DFT results

compound, space group, case, theory, remark, result
cyclo-C(CHCH)CCHCHCHCH adsorbed on Mo(321), -, -, RPBE//rev-vdW-DF2, the same calculation in rev-vdW-DF2 missed its lab check, "E_f (vs. CH₄(g), H₂(g)) 9.25 eV"
antipolar Pbca-ZrO₂ with 3.12% of the host cations replaced by calcium and 1.56% of the oxygen sites left vacant to compensate, -, "ε_xx = ε_yy = +3% referred to the polar phase's (001) plane, this phase's own lowest-energy orientation, one SQS realization, Zr₃₁CaO₆₃", r2SCAN+rVV10, -, mean Bader net atomic charge on calcium 1.59 e; mean Bader net atomic charge on zirconium 2.68 e; mean Bader net atomic charge on oxygen -1.35 e
reaction HfCl₄(g) + SiH₃N(CH₃)₂(g) → Hf(N(CH₃)₂)Cl₃(g) + SiH₃Cl(g) (ligand exchange), -, -, r2SCAN-D4//ωB97X-D3(BJ), not checked against measurements, singlet TS enthalpy relative to isolated reactants (T = 298 K) 25.6 kJ mol⁻¹
NiAl (nickel monoaluminide), Pm-3m, "random distribution of interstitial hydrogen, 2.8 defects per 100 lattice sites, static lattice, directionally averaged", PBEsol + Kubo-Greenwood, not checked against measurements, residual resistivity ρ_0 4.3 μΩ·cm; ratio of residual resistivity ρ_0 to defect content 1.5 μΩ cm per % of sites
a-Al₂O₃ with 7.2 F/nm², -, "reaction [C6H7N]* + MoO2Cl2 → [C6H7N]·MoO2Cl2 at a full inhibitor layer of aniline (bound by aniline → aniline*; 0.9 per nm²), supercell area 1.11 nm², p_gas = 10 Pa", transition-state theory on HSE06-D3(BJ)//r2SCAN+rVV10, not checked against measurements; one patch of a glass that a learned potential made; the slab has a lower form; with estimated vibrations, "Arrhenius E_a of the reaction from the adsorbed state at 400 °C 1.57 eV; log10[k(400 °C)/s⁻¹] for the adsorbed precursor state reacting 1.5; decadic logarithm of the reverse reaction rate constant, k in s⁻¹, at 400 °C 12.7; E_a,des of the gaseous product at 400 °C (Arrhenius) 1.07 eV; log10[k_des(product) (s⁻¹)] at 400 °C 10.3; log10 of the reaction probability at 400 °C -10.5"
amorphous In-Ga-Zn oxide (In:Ga:Zn = 1:4:1), -, "O atom (bonded to 1 In, 2 Ga and 1 Zn; 3.16 Å from the defect) at an O vacancy (charge +2; the missing O was bonded to 2 In and 1 Ga; nearest metals Ga at 2.2 Å, In at 2.5 Å, In at 2.6 Å, Ga at 3.1 Å and In at 3.4 Å)", r2SCAN, "such values missed their lab check; a learned potential made the glass; the sign means little, as η is near 1", ¹⁷O C_Q -2.59 MHz; quadrupolar asymmetry 0.94
otherwise hydrogen-covered silicon (001)-(2×1) surface, -, "reaction BH2* + H* → BH* + H2(g) (elimination from an adsorbed fragment; the group's H leaves with the other site's H) at the two atoms of one dimer (Si-BH2 and Si-H), A = 2.36 nm² per surface cell", r2SCAN+rVV10, the path's product lies well above the lowest, zero-point vibrational contribution to the energy of reaction to the separated products -0.19 eV
O_i in a-In-Ga-Zn-O (In:Ga:Zn = 5:1:3), -, "at a site where it rests at charge 0 as a peroxide ion, with O bonded to In at 2.17 Å, In at 2.21 Å, and O bonded to Zn at 2.00 Å, Zn at 2.07 Å, Zn at 2.19 Å, Fermi level at the conduction band minimum, against ½O2", r2SCAN, "a learned potential made the glass; not checked against measurements, and a related check on crystals missed; a single hole may be bound too weakly; one site in one model", "E_form, charge state -1 -0.31 eV"